First-principles data

crystal	case	method	remark	result
the reaction NiCl2* → NiCl* + Cl* on Ni-terminated δ-Ni2Si(100) (axes b < a < c) precovered with 22.9 Ni per nm²	1.05 nm² cell	optB88-vdW//rev-vdW-DF2	this method puts whole depositions too far uphill; a bond is so stretched that an adsorbate may be little more than its pieces; an adsorbed state may be short-lived; it may split as it lands	reaction energy (each species adsorbed separately) -0.20 eV
amorphous In-Zn-O with In:Zn = 1:3	In atom (bonded to 5 O; 3.56 Å from the defect) at an O vacancy holding one H (charge -1; as H on metal; the missing O was bonded to 1 In and 3 Zn; nearest metals Zn at 1.3 Å, In at 2.0 Å, Zn at 2.1 Å, Zn at 2.3 Å and Zn at 3.1 Å)	LAK on r²SCAN geometries	such values missed their lab check, which had only other elements; a learned potential made the glass; it may ionize in a larger cell; metals trap two of the electrons, and in HSE06 such forms are almost never as stable as charge +1	quadrupole coupling C_Q of ¹¹⁵In 121 MHz